r2SCAN ΔSCF on r2SCAN+rVV10 geometries predicts that a C atom (in a molecule with no bond to the surface; bonded to 2 H, C and Ga; one of 3 alike) of intact adsorbed GaEt3 on non-crystalline SiO2 carrying 4.1 Si-CH3 terminations per nm² of surface (adsorption density 0.69 nm⁻²) (remark: its lab check passed, but had no case like this; one small patch, and a learned potential made the glass) has a C 1s core-level binding energy (CLBE, from the surface's pre-adsorption vacuum level, aligned to one measured peak) of 288.12 eV.